Calculated properties

a dielectric-dependent hybrid+SOC gives the junction between PbTiO₃ and NaSbO₃, pseudomorphic on LaAl₀.₅Ga₀.₅O₃(001) (remark: this method failed a lab check: barrier for electrons) a CBM of NaSbO₃ relative to PbTiO₃ of -0.781 eV.
a dielectric-dependent hybrid+SOC predicts that β-Ga2O3/β-AlGaO3 on β-AlGaO3(010) (remark: this method failed a lab check: barrier for holes) has a VBM of β-Ga₂O₃ relative to β-AlGaO₃ of 0.0182 eV.
r2SCAN+rVV10 gives a cubic KH (100)/cubic Cu₃NbS₄ (110) junction, coincidence cell 3 a d_min (film–substrate) of 1.52 Å.
r2SCAN meta-GGA gives the (311) surface of ErPt2 [Fd-3m] a work function φ of 3.97 eV.
r2SCAN+rVV10 gives a tetragonal ZnF₂ (100)/cubic GaAs (110) junction a W_sep of 0.889 J/m^2, a d_min (film–substrate) of 1.91 Å and an interfacial dipole of 0.173 eV.
r2SCAN+rVV10 gives a cubic Pt (110)/monoclinic Nb₂Se₃ (101̄) junction a W_sep of 1.73 J/m^2, a d_min (film–substrate) of 2.34 Å and a Φ(Pt) − Φ(Nb₂Se₃) of 0.608 eV.
r2SCAN+rVV10 gives P63/mmc Mg(0001) on 4H SiC(0001)A a d_min (film–substrate) of 2.00 Å.
r2SCAN+rVV10 gives a hexagonal GaS (0001)/hexagonal BN (0001) junction a W_sep of 0.280 J/m^2, a d_min (film–substrate) of 3.40 Å and an interfacial dipole of 0.182 eV.
r2SCAN+rVV10 with HSE06 band edges gives F-43m GaAs(100) on I-4 Cu2ZnSnSe4(001), fit 2 a VBM of GaAs relative to Cu₂ZnSnSe₄ of 0.734 eV and a CBM of GaAs relative to Cu₂ZnSnSe₄ of 1.28 eV.
r2SCAN+rVV10 gives a hexagonal NbAu₂ (101̄1)/cubic CaO (100) junction (remark: this method failed a lab check: work of separation) a W_sep of 1.06 J/m^2.
r2SCAN meta-GGA predicts that Hf₄Ta₂AlC₅ [P6̄2m, No. 189] has a net spin moment of 0.00 μB/atom.
r2SCAN+rVV10 gives P4/nmm BiOBr(001) on P63/mmc TlInS2(0001) a W_sep of 0.194 J/m^2, a d_min (film–substrate) of 3.61 Å and an interfacial dipole of 0.335 eV.
r2SCAN+rVV10 with HSE06 band edges predicts that an orthorhombic BiVO₄ (010)/orthorhombic Zn₂PN₃ (100) stack has a VBM of BiVO₄ relative to Zn₂PN₃ of -2.11 eV and a CBM of BiVO₄ relative to Zn₂PN₃ of -2.77 eV.
r2SCAN+rVV10 predicts that a hexagonal CdS (101̄0)/TiO₂ (110) [P4₂/mnm] junction has a W_sep of 0.906 J/m^2, a d_min (film–substrate) of 2.23 Å and an interfacial dipole of 0.0816 eV.
r2SCAN+rVV10 predicts that Fd-3m PrMg2(100) on P-4m2 Ga2AsP(001) [zincblende (100)] (remark: this method failed a lab check: work of separation) has a W_sep of 2.08 J/m^2.
r2SCAN+rVV10 gives Ru(0001) on Zr-ended CaZrO3(010) (orthorhombic perovskite structure) an interfacial separation of 1.80 Å.